{"formula": "Pd", "sg": "Fm-3m", "case": "W on Pd's site at the 1/2⟨110⟩ edge dislocation, Burgers vector 1/2⟨110⟩, line along ⟨112⟩, glide plane (111), one defect per 9.5 Å of line", "xc": "DFT (PBEsol)", "distance of its best site from the core's centre [Å]": 4.4, "excess Voronoi volume of its best site in the clean core [%]": 3.8}